We ran PBEsol ΔSCF on r2SCAN+rVV10 geometries on a surface Co atom (bonded to 9 Co, and to B and Cl of the adsorbate; 0.1 Å above the adsorbate-free surface's top heavy atom; one of 3 alike) beside intact adsorbed BCl3 on clean Co(0001) (areal coverage of 1.19 per square nanometer) (remark: its lab check passed, but had no case like this; its calibration, in a metal, may not carry over; at best metastable, as a reacted form is lower; about the mean of a spin-split line) and found that its EB(Co 2p3/2) (EF = 0, calibrated to one experimental line) is 778.24 eV.